## amorphous HfO2 surface with an OH density of 6.7 nm⁻², reaction O-[C3H9Si]* + GaMe3 → O-GaMe2* + [C3H9Si]Me (GaMe3 = trimethylgallium) at a full inhibitor layer of (dimethylamino)trimethylsilane (bound by SiMe3(NMe2) + H* → SiC3H9* + C2H7N; 2.5 per nm²), in-plane cell area 1.19 nm²
r²SCAN+rVV10 results
remark: not checked against measurements; one patch of a glass that a learned potential made
transition-state level, with the zero of energy at the separated reactants: 1.67 eV
transition-state energy relative to the adsorbed state: 2.48 eV
reaction energy before product desorption, relative to the separated reactants: -0.32 eV
overall reaction energy, separated reactants to separated products: 0.16 eV

## (110)-oriented W with a (2×1) superstructure of O in threefold hollows (one O per two surface W atoms), reaction Ru(EtCp)2 → C14H17Ru* + H* (by C-H scission, on the surface's metal atoms; Ru(EtCp)2 = bis(ethylcyclopentadienyl)ruthenium) at a full inhibitor layer of (dimethylamino)trimethylsilane (bound by SiMe3(NMe2) → SiC3H9* + C2H6N*; 1.2 per nm²), in-plane cell area 1.70 nm²
optB88-vdW//r²SCAN+rVV10 results
remark: not checked against measurements
transition-state level, with the zero of energy at the separated reactants: 0.34 eV
transition-state energy relative to the adsorbed state: 1.65 eV
ΔE_TS = E_TS(with inhibitor) − E_TS(without inhibitor), best site on each surface: 0.75 eV
reaction energy before product desorption, relative to the separated reactants: -0.36 eV

## amorphous SiO2 with 4.1 OH per nm², reaction O-H* + CCTBA → O-Co2(CO)6(C6H10·H)* (CCTBA = dicobalt hexacarbonyl tert-butylacetylene) at a full inhibitor layer of (dimethylamino)trimethylsilane (bound by SiMe3(NMe2) + H* → SiC3H9* + C2H7N; 2.8 per nm²), 1.45 nm² cell
HSE06-D3(BJ)//r²SCAN+rVV10 results
remark: not checked against measurements; a structure isn't fully relaxed; from a constrained structure, not a true saddle; one patch of a glass that a learned potential made; other bonds change too; the slab has a lower form
transition-state level, with the zero of energy at the separated reactants: 3.39 eV
transition-state energy relative to the adsorbed state: 4.07 eV
ΔE_TS = E_TS(with inhibitor) − E_TS(without inhibitor), best site on each surface: 3.24 eV

## Ru(0001) (clean surface), reaction Ru(EtCp)2 → C14H17Ru* + H* (by C-H scission; Ru(EtCp)2 = bis(ethylcyclopentadienyl)ruthenium) at a full inhibitor layer of butyl(dimethylamino)dimethylsilane (bound by SiMe2(nBu)(NMe2) → SiC8H20N* + ½ H2; 1.9 per nm²), in-plane cell area 1.57 nm²
optB88-vdW//r²SCAN+rVV10 results
remark: not checked against measurements; an unconfirmed saddle; the inhibitors move aside, over an unknown barrier
transition-state level, with the zero of energy at the separated reactants: 0.30 eV
transition-state energy relative to the adsorbed state: 1.40 eV
ΔE_TS = E_TS(with inhibitor) − E_TS(without inhibitor), best site on each surface: 1.97 eV